Q: What does PBEsol+SOC give for VTlF3 (space group Pm-3m)?
A: The magnetization M is 0.00 μB/atom.

Task: estimate the LDA result for monoclinic ordered Fe5Si0.5Ge0.5 (space group No. 12).
Answer: magnetization M 1.53 μB/atom

Task: estimate the PBEsol result for tetragonal GdIr2Ga2 (space group No. 139) (-1% uniaxial strain along [001]).
Answer: magnetization M 1.42 μB/atom

Task: estimate the SCAN+rVV10 result for tetragonal NaMnSe2 (space group No. 119).
Answer: magnetization M 1.00 μB/atom